Simulation summary

Q: What does r2SCAN give for a Ge substitutional on As in GaAs (gallium monoarsenide) (charge state -1)?
A: The Ge–Ga interatomic distance (4 closest Ga neighbours) is 2.40 Å and the Ge–Ga stretching force constant for the 4 nearest Ga neighbors is 7.6 eV/Å².

Task: estimate the HSE06+rVV10 on r2SCAN+rVV10 geometries result for Mo single atom + V_S(top) in free-standing 1T-SnS2 monolayer (remark: the same calculation in r2SCAN+rVV10 missed its lab check; may not be converged; the highest hop lies on one face, not in the crossing).
Answer: saddle-point energy for permeation relative to the free atom -3.15 eV and energy difference between the penetration transition state and an adatom on the pristine sheet, positive if the transition state is higher 0.38 eV

Task: estimate the r2SCAN result for an O atom (bonded to 1 In, 1 Ga and 1 Zn; 2.59 Å from the defect) at an O vacancy (charge +2; the missing O was bonded to 1 Ga and 2 Zn; nearest metals Zn at 1.9 Å, Ga at 2.1 Å, Zn at 2.6 Å, Zn at 2.8 Å and Zn at 3.3 Å) in amorphous InGaZnO4 (remark: such values missed their lab check; a learned potential made the glass).
Answer: ¹⁷O quadrupolar coupling constant C_Q 3.85 MHz and EFG asymmetry parameter η 0.74

Task: estimate the LDA result for NaCl-type MgO with 1 Ba substituted for Mg per 16 formula units (stress-free, space group Im-3m, pseudocubic axes a ≤ b ≤ c, single domain at 0 K and fixed strain) (remark: not checked against measurements; r2SCAN+rVV10 misses the rise in permittivity seen in real (Be,Mg)O films).
Answer: effective k value along c over ±1 MV/cm 19.9, induced polarization along c at 1 MV/cm 1.67 μC cm⁻² and energy storage density at 1 MV/cm along c 0.84 J/cm³

Q: What does ωB97M-V//ωB97X-D3(BJ) give for the unimolecular decomposition of MoO2Cl(OH)(g) to MoO2(OH)(g) and Cl(g) (remark: not checked against measurements)?
A: The BDE(0 K) is 4.18 eV.

Q: What does PBEsol ΔSCF on HSE06 geometries give for a Si atom (bonded to 3 O at 1.61 to 1.64 Å and 1 Si at 2.57 Å; 1.3 Å from the defect's centre; 4.9 Å into the amorphous SiO2 from the interface at the Si face (0001) of 4H-SiC) at an O vacancy (charge 0; 4.6 Å into the amorphous SiO2 from the interface at the Si face (0001) of 4H-SiC) in a stack of nitrided SiO2 on the 4H-SiC{0001} faces (remark: atoms' shifts narrowly missed their lab check; one small model of the interface; the frozen core made Si's shifts 12% too large in test molecules; includes this model's interface dipole)?
A: The Si 2p CLS vs. the mean BE inside defect-free 4H-SiC is 2.00 eV, the Si 2p ΔBE (initial-state part, ref. mean BE inside 4H-SiC without the defect) is 0.98 eV and the core-hole screening component of the silicon 2p XPS shift from the mean peak position inside the 4H-SiC without the defect is 1.02 eV.

Task: estimate the r2SCAN+rVV10 result for t-ZrO2:Ba (P42/nmc) with 6.25% Ba on the cation sublattice and 3.12% charge-compensating V_O on the O sublattice (fully relaxed, single Zr30Ba2O62 SQS) (remark: the tetragonal cell is distorted, and is tetragonal only on average).
Answer: mean Born effective charge on Ba atoms 2.77 e, mean Born effective charge on Zr atoms 5.42 e and mean Born effective charge on O atoms -2.71 e

Task: estimate the r2SCAN + a Boltzmann size-effect model result for tetragonal CaPd2P2 [I4/mmm] (single-crystalline, (100) top surface, I ∥ [010], specularity parameter p = 0 at all surfaces) (remark: not checked against measurements; its bulk resistivity comes from a calculation that missed its lab check).
Answer: thin-film resistivity at 295 K and 5 nm thickness 42.5 uOhm cm, thin-film resistivity at 295 K and 10 nm thickness 36.4 uOhm cm and thin-film resistivity at 295 K and 20 nm thickness 33.4 uOhm cm

Q: What does transition-state theory on r2SCAN+rVV10 give for the reaction HfCl4 → HfCl3* + Cl* at a full inhibitor layer of butylphosphonic acid (bound by BuPO3H2 → PC4H10O3* + ½ H2; 5.4 per nm²), less one molecule per cell, on clean Cu(111) surface (1.48 nm² slab cell, gas phase at 10 Pa) (remark: not checked against measurements; from a constrained structure, not a true saddle; the inhibitors move aside, over an unknown barrier; the reference layer relaxed to a lower form; the top may be a constrained point on the way into the layer; with estimated vibrations)?
A: The Arrhenius activation energy at 250 °C, relative to the adsorbed state is 0.67 eV, the log10(ν / s⁻¹) of the reaction out of the adsorbed state at 250 °C is 12.1, the log10 k_fwd (k_fwd in s⁻¹, adsorbed reactant) at 250 °C is 5.6, the lg(k_rev/s⁻¹), T = 250 °C is -8.0 and the lg of the reactive collision probability at the surface at 250 °C is -8.8.

Q: What does HSE06 give for V_O near the interfaces of a HfO2/SiO2 bilayer on Si(001) (2.2 Å into amorphous SiO2 from interface 4, the lower (001) face of Si against SiO2, site bonded to 2 Si) (remark: one site in one model; one charge is only metastable; this method missed its lab check)?
A: The (+1/0) charge transition level above the Si VBM is -0.41 eV, the CTL (+1/0) depth below the Si CBM is 1.54 eV, the thermodynamic transition level ε(+1/0) relative to the valence band maximum of amorphous HfO2 is 2.81 eV, the EC − Et (+1/0, a-HfO2) is 2.75 eV, the thermodynamic transition level ε(+1/0) relative to the valence band maximum of amorphous SiO2 is 3.39 eV and the EC − Et (+1/0, a-SiO2) is 4.08 eV.

Q: What does RPBE on r2SCAN+rVV10 geometries give for single Fe atom on S-deficient freestanding monolayer 1H-WS2, one S atom removed from the top surface (remark: not checked against measurements)?
A: The penetration barrier from above, relative to the landing site is 4.20 eV and the through-layer migration barrier for an atom landing on the lower face, relative to its landing site is 2.45 eV.

Task: estimate the PBE0-D3(BJ) result for gaseous AlMe2(Me-amd) (Me-amd: N,N'-dimethylacetamidinato).
Answer: molecular dipole 3.95 D, ε_HOMO -6.21 eV, calculated ε_LUMO − ε_HOMO 5.80 eV, zero-point energy (ZPE) 532.6 kJ mol⁻¹, molar entropy under standard conditions of pressure, 298 K 486 J/(mol K) and harmonic wavenumber of the most intense infrared absorption 1605 cm⁻¹

Q: What does r2SCAN+rVV10//rev-vdW-DF2 give for Ta(CH3O)3(NH2)(ads) → Ta(CH3O)3(ads) + NH2(ads) on ε-TaN(10-11) (N termination) (remark: this method puts whole depositions too far uphill)?
A: The reaction energy with each species adsorbed separately is -0.21 eV.

Task: estimate the r2SCAN result for MoPt2-type WPt2 (structure optimized with r2SCAN, axes chosen so that c > b > a).
Answer: areal ballistic conductance for transport normal to the (001) plane 0.517 ×10¹⁵ S/m², areal ballistic conductance for transport normal to the (100) plane 1.21 ×10¹⁵ S/m², areal ballistic conductance for transport normal to the (010) plane 0.735 ×10¹⁵ S/m², areal ballistic conductance for transport normal to the (110) plane 1.06 ×10¹⁵ S/m², areal ballistic conductance for transport normal to the (101) plane 1.16 ×10¹⁵ S/m² and areal ballistic conductance for transport normal to the (011) plane 0.696 ×10¹⁵ S/m²

Task: estimate the r2SCAN+rVV10 result for monoclinic (P21/c) ZrO2 with Y on 6.25% of the cation sites, Gd on 6.25% of the cation sites and compensating vacancies on 3.12% of the O sites (stress-free, one quasi-random Zr28Y2Gd2O62 cell).
Answer: average Bader charge of Y 2.24 e, average Bader charge of Zr 2.67 e, average Bader charge of Gd 2.20 e and average Bader charge of O -1.35 e

Task: estimate the RPBE result for a 3-atom Ir cluster on bare IrO2(110) (unreacted with the surface) (remark: the same calculation in r2SCAN+rVV10 missed its lab check; the thin slab distorts).
Answer: energy of the heaped or upright form less the flat-lying form -0.02 eV